Calculated properties

LAK on r2SCAN geometries run on amorphous In-Ga-Zn-O (In:Ga:Zn = 5:1:6), O atom (bonded to 1 In, 1 Ga and 2 Zn; 3.75 Å from the defect) at interstitial H (charge -1; as a hydroxyl; nearest metals Zn at 2.3 Å, Zn at 2.4 Å, Zn at 2.5 Å, In at 2.5 Å and Zn at 2.8 Å) (remark: such values missed their lab check; a learned potential made the glass; it may ionize in a larger cell; metals trap two of the electrons, and in HSE06 such forms are almost never as stable as charge +1) finished: ¹⁷O quadrupolar coupling constant C_Q = -1.55 MHz
DFT (r2SCAN) run on amorphous In-Ga-Zn-O (In:Ga:Zn = 4:2:3), O atom (neighbours Ga at 1.83 Å (which has 4 O), Zn at 2.00 Å (4 O), In at 2.11 Å (5 O); 2.72 Å from the defect) at an O vacancy (charge 0; the missing O was bonded to 2 In and 2 Zn; nearest metals Zn at 1.8 Å, In at 1.9 Å, Zn at 2.1 Å, In at 2.4 Å and Ga at 3.4 Å) (remark: such values missed their lab check; a learned potential made the glass) finished: ¹⁷O quadrupolar coupling constant C_Q = 3.22 MHz, EFG asymmetry parameter η = 0.31
LAK on r2SCAN geometries run on amorphous In-Ga mixed oxide with a molar In-to-Ga ratio of 2:1, O atom (bonded to 2 In and 2 Ga at 1.85 to 2.23 Å), defect-free quenched configuration #8 (remark: such values missed their lab check; a learned potential made the glass) finished: ¹⁷O quadrupolar coupling constant C_Q = 2.60 MHz
HSE06 on r2SCAN geometries run on amorphous InGaZnO4 cooled from the melt at 3 K/ps, O atom (bonded to 3 In and 1 Zn; 3.99 Å from the defect) at an O vacancy with one H 2.4 Å away (charge -1; as H on metal; the missing O was bonded to 2 Ga and 1 Zn; the metals nearest to the vacant site are Zn at 1.4 Å, Ga at 1.4 Å, Ga at 2.0 Å, Zn at 3.4 Å and Zn at 3.7 Å) (remark: such values missed their lab check; a learned potential made the glass; it may ionize in a larger cell; metals trap two of the electrons, and in HSE06 such forms are almost never as stable as charge +1) finished: ¹⁷O quadrupolar coupling constant C_Q = 1.94 MHz
DFT (r2SCAN) run on amorphous In-Ga-Zn oxide (In:Ga:Zn = 2:1:3), O atom (bonded to 1 In, 1 Ga and 2 Zn; 2.24 Å from the defect) at interstitial H (charge -1; as H on metal; nearest metals Zn at 1.6 Å, In at 1.9 Å, Zn at 2.4 Å, Zn at 2.5 Å and Ga at 2.9 Å) (remark: such values missed their lab check; a learned potential made the glass; usually not the lowest form at this charge) finished: ¹⁷O quadrupolar coupling constant C_Q = 1.37 MHz, EFG asymmetry parameter η = 0.80
HSE06 on r2SCAN geometries run on amorphous Ga-Zn oxide (Ga:Zn = 2:1), O atom (bonded to 2 Ga and 2 Zn; 3.64 Å from the defect) at interstitial H (charge -1; as a hydroxyl; nearest metals Ga at 2.5 Å, Zn at 2.5 Å, Ga at 2.5 Å, Ga at 2.7 Å and Ga at 2.8 Å) (remark: such values missed their lab check; a learned potential made the glass; metals trap two of the electrons) finished: ¹⁷O quadrupolar coupling constant C_Q = 2.67 MHz
LAK on r2SCAN geometries run on amorphous In-Ga-Zn-O (In:Ga:Zn = 5:1:3), O atom (bonded to 2 In and 1 Zn; to 3 In and 1 Zn without the defect; 3.88 Å from the defect) at interstitial H (charge +1; as a hydroxyl; nearest metals Zn at 2.4 Å, Ga at 2.4 Å, In at 2.4 Å, In at 2.5 Å and Zn at 2.6 Å) (remark: such values missed their lab check; a learned potential made the glass) finished: ¹⁷O quadrupolar coupling constant C_Q = 3.55 MHz
LAK on r2SCAN geometries run on amorphous In-Ga-Zn oxide (In:Ga:Zn = 3:1:1), O atom (bonded to 4 In; to 3 In without the defect; 2.61 Å from the defect) at interstitial H (charge -1; as H on metal; nearest metals Ga at 1.8 Å, In at 1.9 Å, Zn at 3.0 Å, In at 3.4 Å and In at 3.4 Å) (remark: such values missed their lab check; a learned potential made the glass; usually not the lowest form at this charge; the sign means little, as η is near 1) finished: ¹⁷O quadrupolar coupling constant C_Q = -2.78 MHz